{"compound": "CdSn3O4", "space_group": "C2/m, no. 12", "method": "rev-vdW-DF2", "lattice constant a [Å]": 4.899, "lattice constant b [Å]": 4.633, "lattice constant c [Å]": 23.33, "density [g/cm³]": 6.688, "mean distance to the nearest neighbour [Å]": 2.204, "β of the conventional cell [°]": 92.55}
{"compound": "SnGeSi", "space_group": "P-3m1, no. 164", "system": "uniaxially strained by -0.75% along [11-20]", "method": "GGA-PBEsol", "lattice constant a [Å]": 4.151, "lattice constant c [Å]": 10.24, "density [g/cm³]": 4.793, "mean distance to the nearest neighbour [Å]": 2.464, "shortest distance from Sn to its first shell of neighbours [Å]": 2.582, "longest distance from Sn to its first shell of neighbours [Å]": 2.805}
{"compound": "TiO2", "space_group": "P3121", "method": "GGA-PBE", "lattice constant a [Å]": 5.751, "lattice constant c [Å]": 6.320, "density [g/cm³]": 2.198, "mean distance to the nearest neighbour [Å]": 1.820, "shortest distance from O to its first shell of neighbours [Å]": 1.820, "longest distance from O to its first shell of neighbours [Å]": 1.821, "measured": "TiO2 (phase not stated): density 4.3 g/cm³"}
{"compound": "Ti2Mg3O7", "space_group": "Cmc2_1, no. 36", "system": "+1.2% (001) biaxial strain", "method": "GGA-PBEsol", "lattice constant a [Å]": 17.94, "lattice constant b [Å]": 5.185, "lattice constant c [Å]": 5.264, "density [g/cm³]": 3.807, "mean distance to the nearest neighbour [Å]": 1.941, "shortest distance from Ti to its first shell of neighbours [Å]": 1.895}
{"compound": "Sn3VS8", "space_group": "P2/m, no. 10", "system": "uniaxially strained by +0.75% along [100]", "method": "PBE+D3(BJ)", "lattice constant a [Å]": 6.349, "lattice constant b [Å]": 3.563, "lattice constant c [Å]": 11.20, "density [g/cm³]": 4.349, "mean distance to the nearest neighbour [Å]": 2.491, "shortest distance from S to its first shell of neighbours [Å]": 2.369}
{"compound": "MoWN2", "space_group": "Imm2, no. 44", "method": "r²SCAN", "lattice constant a [Å]": 2.851, "lattice constant b [Å]": 11.44, "lattice constant c [Å]": 4.951, "density [g/cm³]": 12.66, "mean distance to the nearest neighbour [Å]": 2.165, "shortest distance from Mo to its first shell of neighbours [Å]": 2.166}
{"compound": "HfAl2PbO6", "space_group": "I-42m, no. 121", "system": "under 10 GPa pressure", "method": "GGA-PBEsol", "lattice constant a [Å]": 5.122, "lattice constant c [Å]": 7.524, "density [g/cm³]": 9.012, "mean distance to the nearest neighbour [Å]": 1.970, "shortest distance from O to its first shell of neighbours [Å]": 1.881, "longest distance from O to its first shell of neighbours [Å]": 2.097}
{"compound": "HfSiC2", "space_group": "R3m, no. 160", "system": "uniaxially strained by +1% along [1-100]", "method": "GGA-PBE", "lattice constant a [Å]": 3.333, "lattice constant c [Å]": 16.76, "density [g/cm³]": 7.171, "mean distance to the nearest neighbour [Å]": 1.976, "shortest distance from Hf to its first shell of neighbours [Å]": 2.109, "longest distance from Hf to its first shell of neighbours [Å]": 2.223}